Formula  Symmetry  System  experiment  Theory  Remark  Electron affinity χ [eV]
Ge3SSeTe  Cm  (010) surface, 8.0 Å film  -  PBE  -  4.01
(112̄0)-oriented GaInPAs surface  R3m, #160  6.2 Å film  -  revPBE+D3(BJ)  -  4.46
Y3BiO4Cl4  -  sheet  -  RPBE  doubtful  2.50
(112̄0)-oriented AlScO₃ surface  R3c, #161  5.1 Å film  -  PBE  -  2.89
Ge2SSe  Pmc21  sheet, 2 layers  -  HSE06  -  3.27
Pt₄SeS₇  P3m1, #156  2D slab, 1 layer  -  PBE+D3(BJ)  doubtful  4.61
HgCdSe2  -  (11-20) film, about 9 Å thick, with Te for the outermost Se  -  r2SCAN+D3(BJ)  -  4.16
(001)-oriented Al₄SiO₈ surface  C2/m, #12  14.8 Å film  -  LDA  -  4.45
(112̄0)-oriented InNaSe₂ surface  R3̄m, #166  6.0 Å film  -  vdW-DF  -  3.69
HgMgI₄  P2₁/m, #11  2D slab, 1 layer  -  MS2  -  4.15
MoWS₃Te  Pmn2₁, #31  2D slab, 1 layer  -  HSE06@PBE  doubtful  3.98
Al6As5P  P31m  (10-10) surface, 18.1 Å film  -  WC  -  3.77
Ga₈TeSe₃S₄  -  2D slab  -  r2SCAN  doubtful  3.71
CaCrO4  I41/amd  (110) surface, 10.4 Å film  -  PBE  doubtful  5.26
(010)-oriented NbTaO₅ surface  Cm, #8  5.8 Å film  -  PBE0@PBE  -  2.67
(112̄0)-oriented Al₂PSb surface  R3m, #160  12.4 Å film  -  r2SCAN  -  4.21
GaIn₂Se₃  -  2D slab  -  HSE06  -  3.53
(112̄0)-oriented HgCdSTe surface  R3m, #160  6.5 Å film  -  HSE06  -  4.05
(112̄0)-oriented NaNCO surface  R3m, #160  6.9 Å film  -  PBEsol  -  1.66
(112̄0)-oriented SnHgCO surface  R3m, #160  14.5 Å film  -  WC  -  4.76
(010)-oriented TiHfO₄ surface  P2₁/m, #11  3.6 Å film  -  PBEsol  -  4.29
(010)-oriented Al₂Ga₃P₅ surface  Cm, #8  5.7 Å film  -  LDA  -  5.36
In2AlAs2Sb  P3m1  (11-20) surface, 8.6 Å film  -  r2SCAN  -  3.86
CuPN2  I-42d  (110) surface, 6.2 Å film  -  r2SCAN  -  3.95
rhombohedral MoSe₂  -  2D slab, 2 layers  -  LDA  doubtful  4.28
(100)-oriented HfO₂ surface  P4₂/nmc, #137  8.9 Å film  HfO2 (phase not stated): electron affinity 2.5 eV  LDA  -  2.13
GaBi  -  (110) film, about 11 Å thick, with Sb for the outermost Bi  -  PBE+D3(BJ)  -  4.14
(101̄0)-oriented wurtzite GeC surface  P6₃mc, #186  11.3 Å film, hydrogen-capped  -  revPBE+D3(BJ)  -  1.50
InSb  -  (110) slab, about 14 Å thick  -  LDA  -  4.18
(112̄0)-oriented YSeH surface  P6̄m2, #187  3.8 Å film  -  PW91  -  4.80
CdCl₂  R3̄m, #166  2D slab, 2 layers  -  HSE06@PBE  -  3.91
(100)-oriented Al₃PAs₂ surface  I4̄m2, #119  7.9 Å film  -  HSE06  -  4.08